Calculated properties

Within r2SCANh, LaLu3O6 (R3, rhombohedral) is found to have a calculated least direct gap of 5.55 eV, a density of 8.79 g/cm³ and an energy above competing phases of 52 meV/atom.
Zn2BeCrN4 (I-4, tetragonal) was studied in r²SCAN, where its volume equals 10 Å³ per atom.